The (110) surface of MgFe4Rh5 (space group P4/mmm) (4.2 Å film) was studied in LDA, where its net magnetic moment equals 1.65 μB per atom.
The (110) surface of AgBi2F8 (space group C2/m) (10.5 Å film) was studied in GAM, where its work function equals 6.81 eV.
$\mathrm{Ag_{Ni}}$ (site 4 of 4) in RuCo$_7$Ni$_4$ (space group P3m1) (25% Ag doping) was studied in PBEsol, where its largest spin moment on one atom equals 1.721 μB.
Within HSE06, $\mathrm{Te_{I}}$ (site 2 of 4) in MoI$_3$ (space group Pmmn) (site fraction 1/24) is found to have a theoretical widest gap near the Fermi level of 1.211 eV, a theoretical gap between filled and empty levels of 1.211 eV and a net spin moment of the cell of 1 μB.
$\mathrm{Ge_{In}}$ in Gd$_4$RhIn (space group F-43m) (site fraction 1/4) was studied in r2SCAN, where its density of states within about 0.4 eV of the Fermi level equals 0.820 states/eV per atom, its spin polarisation near the Fermi level equals 14.04 %, its net spin moment of the cell equals 120.3 μB and its largest spin moment on one atom equals 7.495 μB.
Within LDA, BaCdP$_2$O$_7$ (space group P-1) is found to have a theoretical widest gap near the Fermi level of 3.538 eV and a theoretical gap between filled and empty levels of 3.538 eV.
MnFeGe (space group Pmmn) was studied in r2SCAN, where its lattice constant a equals 3.143 Å, its lattice constant b equals 3.878 Å, its lattice constant c equals 6.581 Å, its density equals 7.593 g/cm³, its mean distance to the nearest neighbour equals 2.454 Å and its shortest distance between two atoms equals 2.439 Å.
Within vdW-DF, the (010) surface of monoclinic FeAsO$_4$ (d$_{slab}$ = 12.2 Å) (remark: not the ground state; doubtful: it includes the strain energy of another functional's geometry) is found to have a surface energy of 0.76 J/m².
Within PET-OMAD-S (machine-learned potential), Zr2AlSi2 (space group C2/c) is found to have a formation energy of -0.80 eV per atom.
$\mathrm{Ga_{In}}$ in Mg$_6$LaIn$_2$ (space group P4/mmm) (site fraction 1/8) was studied in rMS-RPBEl (remark: doubtful: it includes the strain energy of another functional's geometry), where its substitution energy equals -0.15 eV.
Within HSE06, NaRhSe2 (space group R-3m) is found to have a theoretical band gap of 1.63 eV.
The (11-20) surface of NaCd$_4$P$_3$ (space group R-3m) (d$_{slab}$ = 4.3 Å) was studied in r2SCAN, where its mean distance to the nearest neighbour equals 2.564 Å, its distance between the film's outermost nuclei equals 4.980 Å and its shortest distance between two atoms equals 2.468 Å.
Within HSE06, the (100) surface of MgCd$_2$SSe$_2$ (space group Cmc2$_1$) (d$_{slab}$ = 18.9 Å) is found to have a theoretical smallest direct gap of 2.698 eV.
Within r²SCAN+D3(BJ), the (010) surface of K2HOCl (space group P21/m) (8.3 Å film) is found to have a theoretical smallest direct gap of 4.225 eV.
A (110) slab of MgPd$_2$Cu (thickness t ≈ 11 Å) was studied in r2SCAN, where its work function equals 4.28 eV.
Within mBEEF, Ta$_2$CrFeRu$_2$ (space group C2/m) (remark: doubtful: the run may have ended in a false, metastable or unconverged electronic or spin state) is found to have a net magnetic moment of 0.32 μB per atom.
Within HSE06, $\mathrm{Cu_{Rh}}$ in ScRh$_2$CoC (space group P4/mmm) (site fraction 1/12) is found to have a density of states within about 0.4 eV of the Fermi level of 0.229 states/eV per atom.
Within HSE06, $\mathrm{Zr_{Y}}$ (site 1 of 3) in Y$_5$Ag (space group P4/mmm) (site fraction 1/20) is found to have a density of states within about 0.4 eV of the Fermi level of 1.125 states/eV per atom.
MoGaO4 (space group I41/a) was studied in r2SCAN, where its formation energy equals -2.01 eV per atom.
A 2D sheet of GaCl (space group C2/m) (2-layer) was studied in r²SCAN+D3(BJ) (remark: doubtful), where its mean electron effective mass equals 0.52 electron masses.
Within r2SCAN, Hf$_2$MoO$_6$ (space group C2/m) is found to have a net magnetic moment of 0.22 μB per atom.
The (110) surface of CsCl-type LaTl (space group Pm-3m) (13.9 Å film) was studied in PBEsol, where its density of states within about 0.2 eV of the Fermi level equals 1.000 states/eV per atom.
The (101) surface of Cu$_2$CoBr$_4$ (space group I-42m) (d$_{slab}$ = 4.9 Å) was studied in PBEsol+DMFT, where its largest lasting moment of a d shell in the paramagnet equals 2.896 μB and its largest instantaneous moment of a d shell equals 2.917 μB.
Within r2SCAN, the (010) surface of Cs$_2$BaCd$_2$O$_4$ (space group C2/m) (d$_{slab}$ = 5.9 Å) is found to have a theoretical band gap of 2.13 eV.